crystal & symmetry & system & functional & result \\
\hline
CdGePSb & P1 & P1 order with 58% unlike pairs & r²SCAN & energy relative to the I212121 order -7.991 meV/atom \\
AlPd$_2$Cu & P4/mmm & - & GGA-PBEsol & elastic Debye temperature 405.4 K \\
Co$_4$Ni & Immm & +2% biaxial strain in the (100) plane, other dimensions held & vdW-DF-cx & density of states within about 0.2 eV of the Fermi level 1.145 states/eV per atom; spin polarisation near the Fermi level -72.84 %; largest spin moment on one atom 1.623 μB \\
Pb2AlTaO6 & R-3 & - & r2SCAN+rVV10 & hole mass (harmonic mean over directions) 0.585 m_e \\